Computed values

PET-OMat-S (machine-learned potential) run on GeSc2Te4 [Cmme] finished: compression modulus = 46 GPa